[derived from our DFT code (r2SCAN) and from the RPA on formation and cohesion (on r2SCAN's orbitals)] Hf3C2O (C2/m): absolute deviation of the functional's formation energy E_f from the RPA value = 0.03 eV atom⁻¹
[derived from VASP (r2SCAN) and from the RPA on formation and cohesion (on r2SCAN's orbitals)] Li6Pd2Si (R-3m): absolute deviation of the functional's formation energy E_f from the RPA value = 0.018 eV atom⁻¹
[derived from our DFT code (r2SCAN) and from the RPA on formation and cohesion (on r2SCAN's orbitals)] antifluorite Mg2C: absolute deviation of the functional's formation energy E_f from the RPA value = 0.081 eV atom⁻¹
[derived from our DFT code (r2SCAN) and from the RPA on formation and cohesion (on r2SCAN's orbitals)] Nb3GaC (Cmcm): absolute deviation of the functional's formation energy E_f from the RPA value = 0.008 eV atom⁻¹